Computed values

At the r2SCAN level, V2FeB2 [P4/mbm] shows a formation enthalpy of -0.68 eV/atom.
At the r2SCAN level, Na₄Sn₂Si₃O₁₂ [R3̄c, no. 167] shows an in-plane electron effective mass m*_ab of 0.42 m_0 and an electron effective mass along the c axis of 0.44 m_0.
According to r2SCAN+rVV10, TlSmSiSe₄ [P2₁/m, no. 11] has a d_NN(Si–Se) of 2.24 angstrom, a d_NN(Sm–Se) of 2.94 angstrom and a d_NN(Tl–Se) of 3.26 angstrom.
At the r2SCAN level, intermetallic Ba₄In₃Sn [Pmm2, no. 25] shows a density of states at the Fermi level of 0.62 per eV per atom.
At the r2SCAN+U level, Ba3Al2MoO8 [P-3m1] shows an absolute value of eQV_zz/h at the molybdenum nucleus of 8.12 MHz and a highest pure quadrupole resonance frequency of molybdenum of 2.43 MHz.
At the r2SCAN+U level, Zn2TiWO6 [R3] shows a volume per atom of 10.7 Å³ per atom.
At the r2SCAN+U level, the cesium lithium manganese oxide Cs₂LiMnO₄ [Cmc2₁, no. 36] shows an electron effective mass m* of 4.40 m_0.
At the r2SCAN level, Na3Sr2OsO6 [C2/m] shows an electron effective mass m* of 9.50 m_0.